First-principles data

## Si dangling bond (backed by three O) with added NH2 near the interface of SiO2 on Si(001), within non-crystalline SiO2, 3.1 Å from interface no. 1
r²SCAN results
remark: one site in one model; this method missed its lab check
N–H bond length in charge state 0: 1.012 Å
harmonic N-H stretch wavenumber, charge state 0: 3566 cm^-1
anharmonic N–H stretch-mode frequency at charge state 0: 3429 cm^-1
harmonic ν̃(N–D) for defect charge 0: 2606 cm^-1
anharmonic fundamental N–²H stretch wavenumber, charge state 0: 2532 cm^-1

## Si dangling bond (backed by two Si and one O) with added NH2 near the interface of HfO2/SiO2 on Si(001), 0.6 Å into the silicon from its upper (001) interface with SiO2 (interface 1)
r²SCAN results
remark: one site in one model; this method missed its lab check
N–H bond length in charge state 0: 1.006 Å
harmonic N-H stretch wavenumber, charge state 0: 3613 cm^-1
anharmonic N–H stretch-mode frequency at charge state 0: 3465 cm^-1
harmonic ν̃(N–D) for defect charge 0: 2640 cm^-1
anharmonic fundamental N–²H stretch wavenumber, charge state 0: 2560 cm^-1